{"formula": "Li4TaBiV2O12", "sg": "R3", "case": "+2.4% biaxial strain in the (0001) plane, other dimensions held", "xc": "r2SCANh", "calculated electronic band gap [eV]": 2.45}